- orthorhombic Al2 Ni5 Si1 in Pbam: DFT (r2SCAN) elastic shear modulus 69.9 GPa, Young modulus 188 GPa, Poisson's ratio σ 0.34, density ρ 7.03 g/cm³, modulus of hydrostatic compression 198 GPa, universal anisotropy 1.4
- Sr2LaAg2 in P4/mbm: DFT (r2SCAN) (remark: metallic, and in good metals electrons carry most of the heat) bulk modulus divided by modulus of rigidity 2.49, longitudinal sound velocity 3.04 km/s, shear sound velocity 1.56 km/s, average sound speed v_avg 1.74 km/s, Debye temperature (Θ_D) 162 K, minimum lattice contribution to the thermal conductivity 0.33 W/mK
- monoclinic C6H7ClCoN2O3 in P2_1/c: r2SCAN+rVV10 shifted to the HSE06 gap photon energy at which the direct absorption coefficient reaches 1 μm⁻¹ 3.18 eV, calculated optical absorption onset relative to E_g 0.01 eV, photon energy at which the direct absorption coefficient reaches 10 μm⁻¹ 3.33 eV, α_dir(589 nm) 0.00 per μm, η_max of an ideal 0.5 μm thick solar cell (direct transitions only) 2.9 %
- cubic Co2 In1 Ti1 in Fm-3m: r2SCAN + spin-orbit coupling orbital moment of Co for c-axis magnetisation 0.047 Bohr magnetons, cobalt orbital moment m_orb for S ∥ a 0.051 Bohr magnetons